First-principles data

## hexagonal AlO3Tl(10-10) surface [P63/mmc]
r2SCAN meta-GGA results
ionization potential (IP): 5.72 eV

## tetragonal CdLi6Mg2Si3Te12(100) surface [I-4]
r2SCAN meta-GGA results
ionization potential (IP): 5.62 eV

## tetragonal BGe2O6Tl(100) surface [I41/a]
r2SCAN meta-GGA results
ionization potential (IP): 6.46 eV

## monoclinic silicon(IV) oxide(100) surface [C2/m]
r2SCAN meta-GGA results
ionization potential (IP): 9.10 eV
measured: SiO2 (amorphous): ionisation energy = 9.4 eV

## rhombohedral silver indium disulfide(11-20) surface [R-3m]
r2SCAN meta-GGA results
ionization potential (IP): 5.55 eV

## ScIn3S6 [P-31c], (30-31) surface
r2SCAN meta-GGA results
ionization potential (IP): 6.56 eV

## trigonal nickel thiogallate(0001) surface [P-3m1]
r²SCAN+rVV10 results
ionization potential (IP): 4.84 eV

## Li2Zn2Mo2O9 [P-3c1], (0001) surface
r2SCAN meta-GGA results
ionization potential (IP): 8.01 eV

## tetragonal Be2CdTe3(100) surface [P42/mnm]
r²SCAN+rVV10 results
ionization potential (IP): 5.74 eV

## zinc-blende manganese monoselenide(110) surface [F-43m]
r²SCAN+rVV10 results
ionization potential (IP): 5.89 eV

## tetragonal AgBaCuSiTe4(100) surface [I-4]
r2SCAN meta-GGA results
ionization potential (IP): 4.74 eV

## orthorhombic Cl2Cs2F2Ge(010) surface [Pnma]
r²SCAN+rVV10 results
ionization potential (IP): 5.61 eV

## orthorhombic O5SiW(301) surface [Pnma]
r2SCAN meta-GGA results
ionization potential (IP): 8.27 eV

## orthorhombic HfO4Sn(100) surface [Cmmm]
r2SCAN meta-GGA results
ionization potential (IP): 7.65 eV

## cubic As3PSn3(100) surface [I213]
r²SCAN+rVV10 results
ionization potential (IP): 5.04 eV

## DyAlWO6 [Pna21], (310) surface
r2SCAN meta-GGA results
remark: 4f levels left out
ionization potential (IP): 6.86 eV

## Zn3NiTi2O9 [P3c1], (11-20) surface, no spin
r2SCAN meta-GGA results
ionization potential (IP): 6.86 eV

## CuAu-ordered Ga0.5Al0.5N(112) surface
r2SCAN meta-GGA results
ionization potential (IP): 5.85 eV

## PbCrO4 [I41/a], (001) surface, no spin
r2SCAN meta-GGA results
ionization potential (IP): 7.32 eV

## monoclinic vanadium dioxide fluoride(010) surface [Cc]
r2SCAN meta-GGA results
ionization potential (IP): 8.72 eV

## rhombohedral Al3Sb4(11-20) surface [R3m]
r²SCAN+rVV10 results
ionization potential (IP): 4.61 eV

## trigonal CdPb2S3(01-12) surface [P-3m1]
r2SCAN meta-GGA results
ionization potential (IP): 4.76 eV

## B3 beryllium selenide(110) surface
r²SCAN+rVV10 results
ionization potential (IP): 6.22 eV

## MgAl2O4 [R-3], (11-20) surface
r2SCAN meta-GGA results
ionization potential (IP): 5.58 eV

## C10H17 [P-1], (110) surface
r²SCAN+rVV10 results
ionization potential (IP): 5.00 eV

## Ag4SbPS6 [Cm], (010) surface
r2SCAN meta-GGA results
ionization potential (IP): 5.75 eV

## ZnBeSe2 [I-42d], (102) surface
r2SCAN meta-GGA results
ionization potential (IP): 6.12 eV

## rhombohedral Al4C4Hf(0001) surface [R-3m]
r2SCAN meta-GGA results
ionization potential (IP): 3.92 eV

## K2ZnSiS4 [C2/c], (100) surface
r2SCAN meta-GGA results
ionization potential (IP): 4.87 eV

## orthorhombic N4TiZr2(201) surface [Pnma]
r2SCAN meta-GGA results
ionization potential (IP): 5.21 eV

## monoclinic Mo2O7Sr(001) surface [P21/c]
r2SCAN meta-GGA results
ionization potential (IP): 7.86 eV

## GeAs2 [P-421m], (001) surface
r2SCAN meta-GGA results
ionization potential (IP): 5.60 eV